Simulation summary

| Crystal | System | Method | Remark | log k (base 10, k in s⁻¹) for the surface reaction from the adsorbed state at 250 °C |
|---|---|---|---|---|
| amorphous HfO2 with 6.7 OH/nm² | reaction O-H* + Hf(MeCp)2Me2 → O-Hf(MeCp)Me2* + MeCpH (Hf(MeCp)2Me2 = dimethylbis(methylcyclopentadienyl)hafnium) at a full inhibitor layer of (dimethylamino)trimethylsilane (bound by SiMe3(NMe2) + H* → SiC3H9* + C2H7N; 2.5 per nm²), supercell area 1.19 nm², p_gas = 10 Pa | transition-state theory on optB88-vdW//r2SCAN+rVV10 | not checked against measurements; from a constrained structure, not a true saddle; one patch of a glass that a learned potential made; with estimated vibrations | -24.0 |